{"formula": "Ba2Mg2As2O", "sg": "C2/m", "case": "holes", "xc": "r²SCAN+SOC", "Seebeck coefficient at 300 K (doping 1e+18 per cm³) [μV/K]": 604, "Seebeck coefficient at 300 K (doping 1e+19 per cm³) [μV/K]": 409, "Seebeck coefficient at 300 K (doping 1e+20 per cm³) [μV/K]": 225, "Seebeck coefficient at 300 K (doping 1e+21 per cm³) [μV/K]": 65}
{"formula": "ordered CuGa0.5Al0.5Te2", "sg": "I-4", "case": "conduction-band electrons", "xc": "r²SCAN+SOC", "remark": "The undoped crystal's own electrons and holes change the coefficient by 10 μV/K or more up to 10¹⁸ per cm³ at 900 K, and the second set's often at heavier doping and lower temperature too. Those values hang on the gap, and on giving electrons and holes the same relaxation time. r2SCAN usually makes a gap too narrow. HSE06 gives these bands a gap of 1.39 eV", "Seebeck coefficient at 300 K (doping 1e+18 per cm³) [μV/K]": -386, "Seebeck coefficient at 300 K (doping 1e+19 per cm³) [μV/K]": -200, "Seebeck coefficient at 300 K (doping 1e+20 per cm³) [μV/K]": -84, "Seebeck coefficient at 300 K (doping 1e+21 per cm³) [μV/K]": -36}
{"formula": "SnPO3F", "sg": "P2_1/c", "case": "conduction-band electrons", "xc": "HSE06+SOC", "Seebeck coefficient at 300 K (doping 1e+18 per cm³) [μV/K]": -439, "Seebeck coefficient at 300 K (doping 1e+19 per cm³) [μV/K]": -245, "Seebeck coefficient at 300 K (doping 1e+20 per cm³) [μV/K]": -88, "Seebeck coefficient at 300 K (doping 1e+21 per cm³) [μV/K]": -20}
{"formula": "ScNbSi2O8", "sg": "I-4m2", "case": "p-type conduction", "xc": "HSE06+SOC", "Seebeck coefficient at 300 K (doping 1e+18 per cm³) [μV/K]": 634, "Seebeck coefficient at 300 K (doping 1e+19 per cm³) [μV/K]": 436, "Seebeck coefficient at 300 K (doping 1e+20 per cm³) [μV/K]": 242, "Seebeck coefficient at 300 K (doping 1e+21 per cm³) [μV/K]": 91}
{"formula": "wurtzite-stannite Cu2CdGeS4", "sg": "Pmn21", "case": "holes", "xc": "HSE06+SOC", "Seebeck coefficient at 300 K (doping 1e+18 per cm³) [μV/K]": 514, "Seebeck coefficient at 300 K (doping 1e+19 per cm³) [μV/K]": 322, "Seebeck coefficient at 300 K (doping 1e+20 per cm³) [μV/K]": 161, "Seebeck coefficient at 300 K (doping 1e+21 per cm³) [μV/K]": 68}
{"formula": "Na3Mg(CO3)(PO4)", "sg": "P21/m", "case": "electrons", "xc": "r²SCAN+SOC", "Seebeck coefficient at 300 K (doping 1e+18 per cm³) [μV/K]": -429, "Seebeck coefficient at 300 K (doping 1e+19 per cm³) [μV/K]": -236, "Seebeck coefficient at 300 K (doping 1e+20 per cm³) [μV/K]": -82}
{"formula": "SrAl2S4", "sg": "Fddd", "case": "conduction-band electrons", "xc": "r²SCAN+SOC", "Seebeck coefficient at 300 K (doping 1e+18 per cm³) [μV/K]": -480, "Seebeck coefficient at 300 K (doping 1e+19 per cm³) [μV/K]": -286, "Seebeck coefficient at 300 K (doping 1e+20 per cm³) [μV/K]": -129, "Seebeck coefficient at 300 K (doping 1e+21 per cm³) [μV/K]": -35}
{"formula": "Ba2(C3O3N3)(OCN)", "sg": "P-1", "case": "conduction-band electrons", "xc": "HSE06+SOC", "Seebeck coefficient at 300 K (doping 1e+18 per cm³) [μV/K]": -610, "Seebeck coefficient at 300 K (doping 1e+19 per cm³) [μV/K]": -412, "Seebeck coefficient at 300 K (doping 1e+20 per cm³) [μV/K]": -220, "Seebeck coefficient at 300 K (doping 1e+21 per cm³) [μV/K]": -56}